Simulation summary

r²SCAN predicts that an interstitial H atom in orthorhombic nickel monosilicide in Pnma (structure type: MnP, supercell size: 96 sites) has a largest eigenvalue of the elastic dipole tensor of 4.8 eV.
HSE predicts that a pair made of a Mg monovacancy and substitutional Al on the Mg site in rock salt magnesium oxide (charge 0, spin 1/2, about Cs symmetry, nucleus: O with 5 Mg at 2.00 to 2.07 Å, 3.05 Å from the atom with the most spin, mean of 2 alike) (remark: HSE06, which gave the structure, may spread the hole too far; its structure isn't quite that of the measured centre) has a p-projected spin magnetization within the atom's PAW sphere of 0.032 electrons.
r2SCAN+rVV10 predicts that a single Zr adatom at a B-type step on Zr(0001) (remark: this method missed its lab check on metal adatoms; the slab's magnetism may be an artefact) has an adatom binding energy at the foot of the step, relative to the free atom (negative if bound) of -5.744 eV.
optB88-vdW//rev-vdW-DF2 gives the surface reaction (CH3)2NNH2_ads → CH3N(CH2)NH2_ads + H_ads on Ru(0001) with 2.0 × 10¹⁴ cm⁻² of preadsorbed CH2CHCHCH2 (1.02 nm² of surface per periodic cell) (remark: the same calculation in rev-vdW-DF2 missed its lab check on clean surfaces' barriers; any barrier to entering the layer is left out) an apparent activation energy relative to the gas-phase reactant of -0.60 eV.
HSE gives an O vacancy with 2 neighboring O replaced by 2 N, near the a-Al2O3/a-InGaZnO4 interface (0.6 angstroms inside the Al2O3 (amorphous) from interface 1) (remark: one site in one model; involves a charge at which two N have bonded as N2 or its anion; includes a wider rearrangement of the stack; an unsure charge correction; this method missed its lab check) a +6/0 trap level above the valence band edge of amorphous InGaZnO4 of 2.39 eV.
HSE06 on r2SCAN geometries predicts that an O atom (neighbours Ga at 1.90 Å (which has 5 O), Ga at 1.95 Å (6 O), Zn at 1.97 Å (4 O); 2.69 Å from the defect) at interstitial H (charge -1; as H on metal; nearest metals Ga at 1.5 Å, Zn at 2.0 Å, Ga at 3.0 Å, Ga at 3.3 Å and Ga at 3.3 Å) in amorphous gallium zinc oxide with an atomic Ga:Zn ratio of 5:1 (remark: such values missed their lab check; a learned potential made the glass; usually not the lowest form at this charge; includes a lasting rearrangement of the glass) has a ¹⁷O quadrupole coupling constant (C_Q) of 6.21 MHz and an electric field gradient asymmetry parameter of 0.29.
ωB97M-V/C-PCM//B3LYP-D4 gives H2O2-induced Si–Ge bond oxidation with F⁻ participation in aqueous medium for a cluster mimicking SiGe (Si(OH)3-GeH3) (3 additional explicit water molecules, 1 M preassociated etchant, stepwise oxidation) (remark: this method missed its lab check) a G_rel of the reactant complex (RC) at 25 °C, with the infinitely separated reactants set to zero of -2.8 kJ/mol, a ΔG of TS1 for Si-F bond formation at 25 °C with respect to the separate reactants of 27.5 kJ/mol, a Gibbs free energy of the first intermediate (adduct) relative to the separated reactants at 25 °C of 13.7 kJ/mol, a Gibbs energy of the Si–Ge cleavage transition state (TS2) at 25 °C measured from the reactants at infinite separation of 23.4 kJ/mol, a G(INT2) − G(separated reactants) at 25 °C (bond broken, new group on the center) of -10.3 kJ/mol and a Gibbs energy of the third transition state relative to the separated reactants (Ge-O forms, O-O breaks and H transfer, 25 °C) of 39.2 kJ/mol.
r²SCAN predicts that amorphous W36Si14N50 with one W atom replaced by Bi (avg. over sites) (remark: not checked against measurements; a learned potential made the glass) has a substitution energy relative to bulk Bi and bulk W of 2.78 eV.
r²SCAN predicts that an H atom (neighbours Ga at 1.59 Å (which has 3 O), Zn at 1.88 Å (3 O); nearest O at 2.64 and 2.76 Å) at an O vacancy with one H 3.5 Å away (charge 0; as H on metal; the missing O was bonded to 1 In, 1 Ga and 2 Zn; the metals nearest to the vacant site are Zn at 1.6 Å, Ga at 2.1 Å, Zn at 2.2 Å, Zn at 2.2 Å and Zn at 3.6 Å) in am-InGaZnO4 (remark: a learned potential made the glass; this form is never the stable one in HSE06) has a s-channel spin population in the atom's projector augmented-wave sphere of 0.001 electrons.
LAK on r2SCAN geometries predicts that an O atom (bonded to 1 In, 1 Ga and 1 Zn; 3.48 Å from the defect) at interstitial H (charge +1; as a hydroxyl; nearest metals Zn at 2.3 Å, Zn at 2.4 Å, Ga at 2.8 Å, Zn at 3.1 Å and Ga at 3.2 Å) in amorphous 1:1:2 indium-gallium-zinc oxide (remark: such values missed their lab check; a learned potential made the glass) has a ¹⁷O quadrupole coupling constant (C_Q) of 4.56 MHz.
PW6B95-D3(BJ)//ωB97X-D3(BJ) gives the gas-phase protolysis TaH3Cp2 + N2H4 → TaH3(NH2NH)Cp + CpH (remark: the same calculation in ωB97M-V missed its lab check on activation energies) an activation enthalpy at 298 K relative to the separated reactants on the singlet surface of 136.3 kJ/mol.
r2SCAN+rVV10 gives the band of the antisymmetric N-H stretch of NH2 bonded to Si (one mode per cell) at the reacting site after the step N-H* + HfI4 → N-HfI3* + HI on β-Si3N4(0001) surface terminated with 6.0 NH2 and 6.0 NH per nm² (cell covering 1.5 square nanometres) (remark: such values missed their lab check in r2SCAN+rVV10; the product may have lower forms) a harm. freq. of 3587 cm-1, an anharmonic vibrational frequency in the Morse approximation of 3429 cm-1 and a harmonic frequency with H replaced by D of 2643 cm-1.
BEEF-vdW on rev-vdW-DF2 geometries gives an ordered monolayer of the thiol C4H10S (R-SH → RS* + ½ H2, R = butyl) on unmodified niobium (110) (remark: this kind of calculation missed its lab check) a surface density that minimises the energy per adsorbed molecule (3.72, 4.34 and 5.21 compared) of 3.72 molecules/nm².
r2SCAN+rVV10 predicts that atomic O adsorbed on bare diamond(100), with symmetric dimers (2×1) (0.99 adsorbates per nm²) has an E_def(surface) of 0.09 eV.
PW6B95-D3(BJ) on a saddle from the learned potential OrbMol-v2 gives the gas-phase ligand exchange Ir(EtCp)(CO)2 + AlH3 → IrH(CO)2 + AlH2(EtCp) (remark: not checked against measurements; DFT didn't confirm this saddle) an electronic energy of the transition state for step 2 of 2 on the singlet pathway relative to the separated reactants of -57.0 kJ/mol.
RPBE gives boundary diffusion of Ti in fcc Rh along the Σ11 (113)[1-10] symmetric tilt boundary (remark: the same calculation in r2SCAN missed its lab check) a segregation energy relative to the most stable site in bulk Rh (negative = favourable) of -0.04 eV.